Calculated properties

| Crystal | Symmetry | Case | Theory | Remark | Result |
|---|---|---|---|---|---|
| luzonite-type Ga₃AlAs₄ | - | Bi substitutional on Ga, alloy with ordered site occupancies, growth conditions best suited to forming the defect, μ_Bi − μ_Bi(elemental) = 0 eV, μ_Ga − μ_Ga(elemental) = -0.85 eV | r2SCAN with HSE06 band edges | not checked against measurements | formation energy at the VBM for charge state +2 0.61 eV; formation energy at the VBM for charge state +1 0.89 eV; formation energy at the VBM for charge state 0 1.68 eV; formation energy at the VBM for charge state -2 5.75 eV; E_form (EF at midgap) 1.68 eV |
| the reaction SiH3N(CH3)2* → SiH2N(CH3)2* + H* on Ni/Si-terminated NiSi(111) precovered with 1.9 (EtCp) per nm² | - | 1.54 nm² cell | harmonic transition-state theory on r2SCAN+rVV10//rev-vdW-DF2 | the same calculation in rev-vdW-DF2 missed its lab check on clean surfaces' barriers; the saddle has no imaginary mode on a rigid slab; any barrier to entering the layer is left out; the saddle is mainly another motion than the bond's breaking; may be too fast, as any rise to the separated fragments isn't counted | log10(sr) at 300 °C, with sr the reactive sticking coefficient without blocking by the layer -0.1 |
| amorphous phase of In-Ga-Zn-O with 1:1:4 cation stoichiometry | - | O atom (bonded to 2 In and 2 Zn; 2.69 Å from the defect) at interstitial H (charge -1; as H on metal; nearest metals Zn at 1.7 Å, In at 2.0 Å, Zn at 2.8 Å, In at 3.3 Å and Zn at 3.4 Å) | HSE06 on r2SCAN geometries | such values missed their lab check; a learned potential made the glass; usually not the lowest form at this charge | electric quadrupole coupling constant C_Q of the O-17 nucleus 3.26 MHz |
| In diffusing along the Σ11 (113)[11̄0] STGB of fcc Rh | - | - | r2SCAN meta-GGA | this method missed its lab check | ΔE for moving the solute from its most stable bulk Rh site to the segregation site (negative = downhill) -0.35 eV |
| clean monoclinic HfO₂(001) surface | - | C atom (in C3H9Si; bonded to 3 H and Si; one of 3 alike) of reacted SiMe3(NHSiMe3) (split into C3H10NSi (on Hf) and C3H9Si (on O)), adsorbed at a surface density of 0.95 × 10¹⁴ per cm² | HSE06 ΔSCF on r2SCAN+rVV10 geometries | its lab check passed, but had no case like this; the surface is metastable, as it has a lower form; other products may be lower | C 1s core-level binding energy (CLBE, from the surface's pre-adsorption vacuum level, aligned to one measured peak) 289.56 eV |
| amorphous In-Ga-Zn oxide (In:Ga:Zn = 5:1:3) | - | In atom (bonded to 5 O; 3.62 Å from the defect) at an O vacancy holding one H (charge +1; as H on metal; the missing O was bonded to 2 In and 2 Zn; nearest metals Zn at 1.9 Å, Zn at 2.0 Å, In at 2.2 Å, In at 2.4 Å and Ga at 3.3 Å) | r2SCAN meta-GGA | such values missed their lab check, which had only other elements; a learned potential made the glass | quadrupole coupling constant C_Q of ¹¹⁵In 244 MHz; asymmetry parameter of the nuclear quadrupole interaction 0.58 |
| monoclinic gallium(III) oxide | - | Sr substitutional on Ga, at the Ga site with 6 O neighbors (average distance 2.00 Å), spin moment 1 μB in the 0 charge state and 0 μB in the -1 charge state | r2SCAN + one-dimensional multiphonon theory with HSE06 coupling | the same atoms are lower as another defect; the host also self-traps holes; from an extrapolated curve; near or past the s-wave limit, so it only shows fast capture; such values missed their lab check badly, and real capture can be far faster | direct NMP hole capture cross section, 300 K, charge state -1 2.6e-14 cm² |
| interstitial O in amorphous In-Ga-Zn oxide (In:Ga:Zn = 4:1:1) | - | at a site where it rests at charge 0 as a peroxide ion, with O bonded to In at 2.15 Å, In at 2.37 Å, and O bonded to In at 2.15 Å, In at 2.28 Å, In at 2.38 Å | HSE06 (relaxed in HSE06) | a learned potential made the glass; not checked against measurements, and a related check on crystals missed; one site in one model; includes a lasting rearrangement of the glass | transition level ε(0/-1) measured down from the CBM 0.58 eV; transition level ε(-1/-2) measured down from the CBM 1.10 eV; transition level ε(0/-2) measured from the VBM 1.42 eV; transition level ε(0/-1) measured from the VBM 1.68 eV; transition level ε(-1/-2) measured from the VBM 1.16 eV |
| α-aluminum oxide | - | Co substitutional on Al, charge -1, spin 3/2, about C3 symmetry, nucleus: Al with 6 O at 1.83 to 2.02 Å, 2.78 Å from the atom with the most spin, mean of 3 alike | HSE06 hybrid DFT | - | quadrupole coupling constant CQ(²⁷Al) 1.86 MHz; nuclear quadrupole coupling asymmetry η 0.48; atomic spin population (Voronoi partitioning) -0.001 electrons; p-projected spin magnetization within the atom's PAW sphere -0.001 electrons |
| CH₃CHCHN(CH₃)CH₃* on Al/Cu-terminated θ-CuAl₂(101) | - | - | r2SCAN+rVV10//rev-vdW-DF2 | the same calculation in rev-vdW-DF2 missed its lab check on binding energies | harmonic Gibbs free energy of adsorption at 10 Pa and 200 °C 0.24 eV; harmonic Gibbs free energy of adsorption at 10 Pa and 300 °C 0.51 eV; harmonic Gibbs free energy of adsorption at 10 Pa and 400 °C 0.78 eV |
| gaseous ZnEt(iPr) | - | name: ethyl(isopropyl)zinc | binary-encounter-Bethe (BEB) theory on G0W0 levels//ωB97X-D3(BJ) | not checked against measurements | total electron ionization cross section at 70 eV 18.4 Å²; total electron ionization cross section at 100 eV 18.0 Å²; total electron ionization cross section at 200 eV 14.6 Å²; total electron ionization cross section at 500 eV 8.94 Å²; total electron ionization cross section at 1000 eV 5.56 Å² |
| amorphous InZnO_x (In/Zn = 1/2) | - | O atom (neighbours Zn at 2.05 Å (which has 4 O), In at 2.19 Å (5 O), In at 2.22 Å (6 O), In at 2.30 Å (5 O), Zn at 2.33 Å (5 O)), sample 1, generated by quenching, no defect introduced, smeared by 1 eV, energy axis anchored to the peak position measured for ZnO | r2SCAN with half a core hole | such values missed their lab check; a learned potential made the glass | O K-edge XANES onset energy at σ = 0.25 Mb 531.40 eV; center of mass of the O K-edge XAS spectrum between 528 and 548 eV 538.63 eV; O K-edge XAS peak position (1st of 3 peaks) 534.0 eV; O K-edge NEXAFS peak energy (2nd peak out of 3) 538.8 eV; position of the 3rd of 3 oxygen K-edge X-ray absorption peaks 540.8 eV |
| dissociation of adsorbed SiClF into adsorbed SiCl and adsorbed F on the Si-terminated (021) surface of ZrSi₂ (c < a < b setting) | - | - | rev-vdW-DF2 | this method missed its lab check | energy barrier for the surface reaction from the adsorbed initial state 0.58 eV |
| Br-substituted hydroxylated rutile SnO₂(110) (4.7 terminal and 4.7 bridge-bonded OH per nm², 0.8 OH per nm² replaced by Br) | - | cell area 1.29 nm² | rev-vdW-DF2//r2SCAN+rVV10 | sensitive to the slab's thickness | change in vacuum level on surface modification, aligned to the potential in the slab interior 0.16 eV |
| rearranged form of amorphous Si3N4 with NH2 and NH, then modified (added HCl: 3.4 per nm²) | - | recoil ejection of NH3 from the surface, kick along the outward normal to the group NH3 as a whole, which has 1 N-Si bond to the surface and whose N lies 2.00 Å below the highest atom, 1.16 nm² cell at 0 K, one trajectory after a recoil of 4.206 eV | r2SCAN molecular dynamics | may be off, as the trajectory didn't conserve energy well; a learned potential made the glass | kinetic energy of NH₃ along the surface normal at t = 125.02 fs 0.27 eV |
| 2H-WSe₂ (P63/mmc) with a substitutional P_Se density of 3.2×10²⁰ cm⁻³ (1% of the Se sublattice) | - | layered bulk crystal, periodic neutral dopants, pristine r2SCAN+rVV10 cell, no SOC | LAK on r2SCAN+rVV10 geometries | not checked against measurements | number of delocalised holes introduced per dopant 1 |
| OH-terminated α-cristobalite SiO₂(101) with 4.9 OH nm⁻² as single silanols | - | reaction Ga-O-H* + ZnEt2 → Ga-O-ZnEt* + C2H6 (next cycle's ligand exchange; following O-H* + GaMe3 → O-GaMe2* + CH4 and then O-GaMe2* + H2O → O-GaMe(OH)* + CH4 and then O-GaMe(OH)* + H2O → O-Ga(OH)2* + CH4; the grafted Ga is bonded to one O and one OH of the surface), simulation cell of area 1.63 nm² | RPBE//r2SCAN+rVV10 | r2SCAN+rVV10 missed its lab check on barriers; the starting surface has a lower form | Ea (from the adsorbed state) 1.10 eV; saddle-point energy relative to the reactant asymptote 1.25 eV; backward activation energy from the adsorbed product complex 1.87 eV; overall barrier Eb (biggest climb from any state to a downstream state, up to and including desorption) 1.25 eV |
| initially bare Au(100), after adsorbing 0.7 S per nm² | - | reaction H2S(g) → S(surface) + H2(g), 1.34 nm² cell | r2SCAN+rVV10 | this method missed its lab check | average reaction energy from zero to this coverage -0.67 eV |
| 4H-silicon carbide | P6₃mc | complex of a P substitutional on C and a vanadium substitutional on Si, 4H polytype, charge 0, C3v symmetry, atom: the defect's P, with 3 Si and 1 V as neighbours | RPBE at r2SCAN's lattice | - | highest single-atom vibrational wavenumber with all other atoms frozen 447 1/cm |
| free-standing ZrO₂ slab (parent phase: polar orthorhombic Pca21, orientation: (011), cation layers: 8) | - | polar axis [001], adsorbed species: OH⁻ (positive face) and H⁺ (negative face), 1 each per 38 Å² | r2SCAN+rVV10 | not checked against measurements; the bare film is only metastable; sensitive to the arrangement of H | ionisation energy minus that of the adsorbate-free film (taken from the bulk valence band edge, mean of both sides) 0.50 eV |
| cleavage by aqueous HF of the Sn–N bond in a SnF₃-NHSn(OH)₃ cluster modeling the oxidized surface of tin nitride | - | 3 additional explicit H₂O, etchant at 1 mol L⁻¹, path starting with binding of the new group at the metal center | PBE0-D3(BJ)/SMD//B3LYP-D4 | this method missed its lab check; the change with temperature is unreliable; rough, as its top isn't a saddle; the metal has fewer neighbors than in many solids, so may react far more easily than its film; the metal may hold too few waters; ωB97M-V's barriers on metals are below measured ones; forms with a further bridge, which can be much lower, were left out | log10 of the per-bond transition state theory rate in s⁻¹ at 80 °C in 1 M etchant -1.3 |
| alpha-quartz GeO2 | P3121 | Cu migration by the interstitial mechanism, path: the lowest for long-range travel along one line, charge +2 | r2SCAN meta-GGA | a rival form or path lies close; the supercell may bias an open shell's anisotropy; not checked against measurements | minimum eigenvalue of ΔPij = Pij(saddle) − ⟨Pij(ground state)⟩, averaged over orientations, P being the elastic dipole tensor (positive for expansion) -0.6 eV; middle principal value of the elastic dipole difference between the transition state and the orientational average of the ground state, positive for expansion 1.2 eV; max. principal value of the migration dipole tensor, transition state minus orientational average of the ground state (> 0 for expansion) 1.8 eV |
| rupture of the silicon–oxygen bond of the low-k organosilicate model compound Si(CH₃)(OH)₂-OSi(OH)₃ by the combined action of H₃PO₄ and H₃O⁺ in an aqueous medium | - | 3 more waters included explicitly, 1 mol dm⁻³ etchant with its components already associated, proceeds associatively | r2SCAN-D4/SMD//B3LYP-D4 | this method missed its lab check | overall free-energy barrier ΔG‡ (25 °C, largest climb from the reactants or any earlier minimum) 80.7 kJ/mol; log10 k (Eyring, per bond, k in s⁻¹, 25 °C, 1 M preassociated etchant) -1.3 |
| HZO (HfZrO₄) | Pc | Ga–Sr complex (Ga_Hf–Sr_Hf), polar orthorhombic phase, Hf and Zr in alternate (001) planes, charge -3, atom: O with 1 Ga at 1.89 Å, 1 Zr at 2.00 Å and 1 Sr at 2.35 Å, 1.9 Å from the defect | PBEsol ΔSCF on r2SCAN geometries | such values missed their lab check | ΔEB(O 1s) relative to the same site in the perfect lattice -0.75 eV; O 1s XPS chemical shift vs. the mean of all oxygen sites in the defect-free crystal -0.98 eV |